cubic CeV<sub>2</sub>O<sub>7</sub> in Pa-3, element: O by r2SCAN+U => energy of a vacancy of O in a face 2.86 eV
orthorhombic CoVO<sub>4</sub> in Cmcm, element: O, u: Co 0 by r2SCAN+U with 0 eV on Co => energy of a vacancy of O in a face 1.26 eV